Calculated properties

Compound	Space group	Theory	Result
Sr3Cu2RuO9	P-3m1	r²SCAN+U	N_4d(EF) of Sr in states/(eV·Sr atom) 0.057; N_3d(EF) of Cu in states/(eV·Cu atom) 0.11; N_4d(EF) of Ru in states/(eV·Ru atom) 2.11; N_2p(EF) of O in states/(eV·O atom) 0.38
trigonal Ta10Ge7	P-31m, no. 162	DFT (r2SCAN)	N_5d(EF) of Ta in states/(eV·Ta atom) 0.66; N_4s(EF) of Ge in states/(eV·Ge atom) 0.015; N_4p(EF) of Ge in states/(eV·Ge atom) 0.10
Sc2CrRh9	P4/mmm	DFT (r2SCAN)	N_3d(EF) of Sc in states/(eV·Sc atom) 0.34; N_3d(EF) of Cr in states/(eV·Cr atom) 0.97; N_4d(EF) of Rh in states/(eV·Rh atom) 0.82
hexagonal Ni3Ge	P63/mmc, no. 194	DFT (r2SCAN)	N_3d(EF) of Ni in states/(eV·Ni atom) 0.57; N_4s(EF) of Ge in states/(eV·Ge atom) 0.043; N_4p(EF) of Ge in states/(eV·Ge atom) 0.21
PtGe2	P21/c	DFT (r2SCAN)	N_5d(EF) of Pt in states/(eV·Pt atom) 0.14; N_4s(EF) of Ge in states/(eV·Ge atom) 0.039; N_4p(EF) of Ge in states/(eV·Ge atom) 0.45
orthorhombic HfZr3Ni2	Fmm2, no. 42	DFT (r2SCAN)	N_5d(EF) of Hf in states/(eV·Hf atom) 0.93; N_4d(EF) of Zr in states/(eV·Zr atom) 0.86; N_3d(EF) of Ni in states/(eV·Ni atom) 0.34
HfTiW14	Cmmm	DFT (r2SCAN)	N_5d(EF) of Hf in states/(eV·Hf atom) 0.28; N_3d(EF) of Ti in states/(eV·Ti atom) 0.41; N_5d(EF) of W in states/(eV·W atom) 0.28
HfRuRhZn	Pmmm	DFT (r2SCAN)	N_5d(EF) of Hf in states/(eV·Hf atom) 0.35; N_4d(EF) of Ru in states/(eV·Ru atom) 0.71; N_4d(EF) of Rh in states/(eV·Rh atom) 0.33; N_3d(EF) of Zn in states/(eV·Zn atom) 0.020